BaLaIr$_4$Ge$_4$ (P4/mmm, #123); DFT (r2SCAN); permittivity at 633 nm (ε1) 4.2; permittivity at 633 nm (ε2) 15
RhPdZnGa (F-43m); DFT (r2SCAN); permittivity at 633 nm (ε1) -1.5; permittivity at 633 nm (ε2) 14
Nb$_2$Rh$_3$Pt$_3$ (Pmmm, #47); DFT (r2SCAN); permittivity at 633 nm (ε1) 8.7; permittivity at 633 nm (ε2) 42
PdPt2Ge4 (C2/m); DFT (r2SCAN); permittivity at 633 nm (ε1) -1.5; permittivity at 633 nm (ε2) 23
CaZr4S8 (R-3m); DFT (r2SCAN); permittivity at 633 nm (ε1) 6.2; permittivity at 633 nm (ε2) 0.23
AuCu3-type uranium trialuminide; DFT (r2SCAN); permittivity at 633 nm (ε1) -1.1; permittivity at 633 nm (ε2) 19
MgPtAl (Pnma); DFT (r2SCAN); permittivity at 633 nm (ε1) -16; permittivity at 633 nm (ε2) 14
Ta$_2$Ni$_2$Ir (P4/mbm, #127); DFT (r2SCAN); permittivity at 633 nm (ε1) 13; permittivity at 633 nm (ε2) 19
La$_6$Ru$_2$Ga (C2/m, #12); DFT (r2SCAN); permittivity at 633 nm (ε1) 0.70; permittivity at 633 nm (ε2) 25
MnCuSb$_2$ (P$\bar{3}$m1, #164); DFT (r2SCAN); permittivity at 633 nm (ε1) -14; permittivity at 633 nm (ε2) 27
Nb$_2$V$_3$B$_6$ (Cmmm, #65); DFT (r2SCAN); permittivity at 633 nm (ε1) 2.1; permittivity at 633 nm (ε2) 21
Cu$_5$In (Cmmm, #65); DFT (r2SCAN); permittivity at 633 nm (ε1) -12; permittivity at 633 nm (ε2) 3.0
CaAgZn3 (I4mm); DFT (r2SCAN); permittivity at 633 nm (ε1) -20; permittivity at 633 nm (ε2) 11
Zr$_3$TiAs$_2$P$_2$ (P3m1, #156); DFT (r2SCAN); permittivity at 633 nm (ε1) 3.2; permittivity at 633 nm (ε2) 20
Sc$_2$GeSe (Pmmn, #59); DFT (r2SCAN); permittivity at 633 nm (ε1) 5.7; permittivity at 633 nm (ε2) 14
Ba$_3$CaAu (Pm$\bar{3}$m, #221); DFT (r2SCAN); permittivity at 633 nm (ε1) -7.9; permittivity at 633 nm (ε2) 5.1
La$_2$RhSn$_2$ (C2/m, #12); DFT (r2SCAN); permittivity at 633 nm (ε1) 5.6; permittivity at 633 nm (ε2) 16
TaMnCo$_4$ (F$\bar{4}$3m, #216); DFT (r2SCAN); permittivity at 633 nm (ε1) -2.7; permittivity at 633 nm (ε2) 29
LaZnAl (Pnma, #62); DFT (r2SCAN); permittivity at 633 nm (ε1) 1.2; permittivity at 633 nm (ε2) 26
SrPtAuGa$_2$ (P4/nmm, #129); DFT (r2SCAN); permittivity at 633 nm (ε1) -12; permittivity at 633 nm (ε2) 16
CuS$_2$ (copper disulfide) (Pnnm, #58); DFT (r2SCAN); permittivity at 633 nm (ε1) -1.3; permittivity at 633 nm (ε2) 1.7
Zr2BS (P63/mmc); DFT (r2SCAN); permittivity at 633 nm (ε1) 4.6; permittivity at 633 nm (ε2) 14
SnTaO$_3$ (C2, #5); DFT (r2SCAN); permittivity at 633 nm (ε1) 7.9; permittivity at 633 nm (ε2) 5.2
Y$_3$Mg$_3$Rh$_2$Al (P$\bar{6}$2m, #189); DFT (r2SCAN); permittivity at 633 nm (ε1) -5.4; permittivity at 633 nm (ε2) 20
La$_2$Pt$_3$Zn$_6$ (P$\bar{6}$2m, #189); DFT (r2SCAN); permittivity at 633 nm (ε1) -9.6; permittivity at 633 nm (ε2) 18
Y$_3$Au$_4$Si$_4$ (Immm, #71); DFT (r2SCAN); permittivity at 633 nm (ε1) 3.3; permittivity at 633 nm (ε2) 10
Hf$_2$ZrPt$_9$ (P4/mmm, #123); DFT (r2SCAN); permittivity at 633 nm (ε1) 11; permittivity at 633 nm (ε2) 41
Sc$_2$RuPdGa$_4$ (Amm2, #38); DFT (r2SCAN); permittivity at 633 nm (ε1) -0.94; permittivity at 633 nm (ε2) 16
La$_2$Cu$_4$Zn$_3$Al (P$\bar{4}$m2, #115); DFT (r2SCAN); permittivity at 633 nm (ε1) -12; permittivity at 633 nm (ε2) 13
Ti$_8$Sn$_4$ON$_3$ (P$\bar{3}$m1, #164); DFT (r2SCAN); permittivity at 633 nm (ε1) -0.60; permittivity at 633 nm (ε2) 19
Sc$_2$GeN (R$\bar{3}$m, #166); DFT (r2SCAN); permittivity at 633 nm (ε1) -2.4; permittivity at 633 nm (ε2) 18
Ca2Y3S6 (C2/m); DFT (r2SCAN); permittivity at 633 nm (ε1) 3.6; permittivity at 633 nm (ε2) 0.26